| crystal | space group | experiment | method | heat of formation [eV/atom] |
|---|---|---|---|---|
| LiCu4Cd10Ga5S20 | #3 | - | r2SCAN | -0.8 |
| NaMgPO4 | #62 | - | r2SCAN | -2.7 |
| Ga2O3 | C2/m | Ga2O3 (monoclinic, C2/m): formation enthalpy = -1089.1 kJ/mol (298 K) | HSE06 | -1.9 |
| Ga5Al3GeO14 | #8 | - | r2SCAN | -2.4 |